At the r²SCAN+rVV10 on rescaled rev-vdW-DF2 geometries level, a single gallium atom substituted into the titanium lattice 2.2 Å beneath the (0001) face (remark: the same calculation in rev-vdW-DF2 missed its lab check on pure metals; magnetic, but relaxed without spin) shows an E_subst for Ga replacing Ti, with μ(Ga) = E(GaH3, gas) − (3/2)E(H2, gas) and μ(Ti) = E(solid Ti) per atom of -2.66 eV and a segregation energy E_seg with respect to the same type of site at a depth of 4.5 Å (negative if this site is favoured) of 0.20 eV.
At the RPBE on r²SCAN geometries level, Be substituting for W in amorphous Ni55W45 (mean over sites) (remark: not checked against measurements; a learned potential made the glass; only 1 site gave a value) shows a substitution energy relative to bulk Be and bulk W of 0.15 eV.
According to BEEF-vdW on rescaled rev-vdW-DF2 geometries, the Pd_W defect 1.2 Å beneath the Si-terminated surface of tetragonal WSi2(112) (remark: the same calculation in rev-vdW-DF2 missed its lab check on pure metals) has a substitution energy E_sub (Pd on the W site, elemental solid reference states) of 0.48 eV and a segregation energy E_seg with respect to the same type of site at a depth of 5.1 Å (negative if this site is favoured) of -0.89 eV.
At the r2SCAN level, La on Nb's site in amorphous NbN (mean over sites) (remark: not checked against measurements; a learned potential made the glass) shows a substitution energy relative to bulk La and bulk Nb of 0.96 eV.
At the r²SCAN+rVV10 on rescaled rev-vdW-DF2 geometries level, Sc in place of one Ta atom 3.7 Å below the N-terminated ε-TaN(10-11) surface (remark: the same calculation in rev-vdW-DF2 missed its lab check on pure metals) shows a substitution energy E_sub (Sc on the Ta site, elemental solid reference states) of -1.27 eV.
According to RPBE on r²SCAN geometries, Au substituting for Ni in amorphous Ni60Nb40 (mean over sites) (remark: not checked against measurements; a learned potential made the glass; only 2 sites gave a value) has a substitution energy relative to bulk Au and bulk Ni of 0.68 eV.
According to PBEsol on r²SCAN geometries, B on Ru's site in amorphous Ru70Ta30 (mean over sites) (remark: not checked against measurements; a learned potential made the glass) has a substitution energy relative to bulk B and bulk Ru of -0.08 eV.
At the BEEF-vdW on rescaled rev-vdW-DF2 geometries level, Ir in place of one Ni atom 3.8 Å below the Si-terminated NiSi2(111) surface (remark: the same calculation in rev-vdW-DF2 missed its lab check on pure metals) shows an E_f(Ir_Ni) vs. solid Ir and FM bulk Ni of -0.65 eV.
According to rev-vdW-DF2, Mo in place of one Ti atom 4.5 Å below the Si-terminated C49-TiSi2(021) surface (axes a < c < b) (remark: this method missed its lab check on pure metals; the real surface would probably be partly covered by its own adatoms) has a substitution energy E_sub (Mo on the Ti site, elemental solid reference states) of 1.04 eV.
At the rev-vdW-DF2 level, one H atom replacing one Al atom 5.4 Å under the Al-terminated (110) face of Al3Ti (H sits at the side of the vacancy, whose formation is included) (remark: this method missed its lab check on pure metals) shows a replacement energy of Al by H, with ½ H2(g) as the H source and solid Al as the Al reservoir of 2.10 eV.
At the r²SCAN+rVV10 on rescaled rev-vdW-DF2 geometries level, Si substituting for one Ti atom 3.1 Å below the Si/Ti-terminated TiSi(210) surface (axes b < c < a, Si relaxes off the site) (remark: the same calculation in rev-vdW-DF2 missed its lab check on pure metals; a host atom moved far off its site) shows a substitution energy E_sub (Si on the Ti site, elemental solid reference states) of 3.54 eV and a segregation energy E_seg with respect to the same type of site at a depth of 5.1 Å (negative if this site is favoured) of -0.77 eV.
According to PBEsol on r²SCAN geometries, Ag on Mo's site in amorphous Mo2C (mean over sites) (remark: not checked against measurements; a learned potential made the glass) has a substitution energy relative to bulk Ag and bulk Mo of 1.88 eV.
According to r²SCAN+rVV10 on rescaled rev-vdW-DF2 geometries, substitutional Pd at the Mo site 1.5 Å below the Si-terminated Mo3Si(110) surface (Pd relaxes off the site) (remark: the same calculation in rev-vdW-DF2 missed its lab check on pure metals) has a substitution energy E_sub (Pd on the Mo site, elemental solid reference states) of 0.83 eV and a segregation energy E_seg with respect to the same type of site at a depth of 4.1 Å (negative if this site is favoured) of -0.57 eV.
According to RPBE on rescaled rev-vdW-DF2 geometries, substitutional Pd at the Ta site 4.0 Å below the Al-terminated Al3Ta(110) surface (remark: the same calculation in rev-vdW-DF2 missed its lab check on pure metals) has a substitution energy E_sub (Pd on the Ta site, elemental solid reference states) of -0.04 eV.
According to r2SCAN, Ge substituting for W in amorphous Ru46W28N26 (mean over sites) (remark: not checked against measurements; a learned potential made the glass; only 2 sites gave a value) has a substitution energy relative to bulk Ge and bulk W of 1.32 eV.
At the rev-vdW-DF2 level, Sb_Al in NiAl(100) (Al-terminated, top-plane site) (remark: this method missed its lab check on pure metals; the clean slab may be magnetic; run without spin, though it may be magnetic; metastable, as the impurity lies lower away from the site) shows an E_subst for Sb replacing Al, with μ(Sb) = E(SbH3, gas) − (3/2)E(H2, gas) and μ(Al) = E(solid Al) per atom of -1.62 eV.